DFT results

According to r²SCAN+rVV10, tetragonal Cs3K8SbTe4 [I4/m] has a calculated band gap of 0.95 eV.
According to r²SCAN+rVV10, CrV2Te3 [P63/mcm] has a formation energy of -0.52 eV per atom.
According to a fit to the RPA's screening (on r²SCAN's bands), tetragonal SrAl2ThO6 [I4/mmm] has an inverse range of the screening of 1.49 Å⁻¹.
According to r²SCAN, cubic ZrNi4In [F-43m] (remark: the magnetic order is undecided) has a net magnetic moment of 0.03 μB per atom.
According to r²SCAN, Nb2Ni8TlSb2 [I4/mmm] has a calculated band gap of 0.00 eV.
At the the study of doping limits (r²SCAN, against HSE06's band edges) level, tetragonal InS [I4/mmm] shows a n-type doping limit below the conduction-band bottom of -0.47 eV, a p-type doping limit above the valence-band top of 0.18 eV and a lower doping limit of -0.47 eV.
At the HSE06 level, rhombohedral Pb5O8 [R-3m] shows a net magnetic moment of 0.00 μB per atom.
According to HSE06, tetragonal Ti2TaO5N [I41md] has a volume of 11.9 Å³ per atom.
At the HSE06 level, tetragonal AgZn2GaS4 [I-42m] shows a calculated least direct gap of 2.72 eV and a calculated band gap with spin-orbit coupling of 2.72 eV.
According to r²SCAN, orthorhombic Sr3ZrTi2N6 [Pmmn] has a formation energy of -1.58 eV per atom.
According to r²SCAN, tetragonal Ag4Si5O12 [I-4] has a bulk modulus of 28 GPa.
According to r²SCAN, orthorhombic BaZn2O3 [Immm] has a bulk modulus of 128 GPa.
At the r²SCAN level, monoclinic Ti11Ge4N18 [C2/m] shows a volume of 10.8 Å³ per atom.
According to r²SCAN, monoclinic Fe5Ni4 [C2/m] has a volume of 11.3 Å³ per atom.
According to r²SCAN, hexagonal HoGaO3 [P63cm] has a formation energy of -3.04 eV per atom.
According to r²SCAN, with faces that a learned potential relaxed and DFT didn't, trigonal Zr3Sn2B4 [P-3m1] has a formation energy of a 5 nm particle, from slabs that a learned potential relaxed and DFT didn't of -0.563 eV per atom.